| formula | space group | system | method | remark | result |
|---|---|---|---|---|---|
| Sr2ZrTiO6 | P4mm | - | optB86b-vdW | doubtful: it includes the strain energy of another functional's geometry | formation energy per atom -3.45 eV per atom |
| ZrTi3Si2Ge2 | Pmmm | at 12 GPa | revPBE | - | density of electronic states g(E) within roughly 0.2 eV on either side of the Fermi level 0.544 states/eV per atom |
| ReW₂ | Fmmm | - | DFT (PBEsol) | - | maximum first-shell Re–neighbour separation r_max 2.715 Å |
| Al₃Ga₂InN₆ | Cm | at p = 16 GPa | DFT (PBE) | - | calculated direct band gap 2.357 eV |